Calculated properties

| crystal | space group | case | functional | result |
|---|---|---|---|---|
| Cd2HgZn2S5 | R3m | (11-20) surface, 8.0 Å film | r2SCAN | surface energy 0.3 J/m² |
| zinc-blende AlP | F-43m | (110) surface, 11.7 Å film | PET-MAD-S 1.6 (machine-learned potential) | surface energy 1.0 J/m² |
| intermetallic SrMgScCd | P4mm | - | SevenNet-l3i5 (machine-learned potential) | energy of formation -0.1 eV per atom |
| (100) nickel monosilicide surface | Pmmn | 10.4 Å thick layer | PBEsol | mean distance to the nearest neighbour 2.303 Å; distance between the film's outermost nuclei 8.776 Å; shortest distance between two atoms 2.236 Å |
| gallium scandium indium oxide (GaScIn₂O₆) | R3 | - | MACE-MPA-0 (machine-learned potential) | bulk modulus 159 GPa |
| (010) intermetallic TiW₅ surface | Cmmm | 6.7 Å thick layer | PBE | surface energy 3.3 J/m² |
| AlGaSbBi | I2₁2₁2₁ | - | PBE | density 5.591 g/cm³; mean distance to the nearest neighbour 2.724 Å; lattice constant a 6.335 Å; lattice constant b 6.335 Å; lattice constant c 12.65 Å; mean distance from Ga to its 4 nearest neighbours 2.744 Å |
| indium(I) iodide | Cmcm | 2D slab, 1 monolayer | PBE0@PBE | electron affinity 2.0 eV |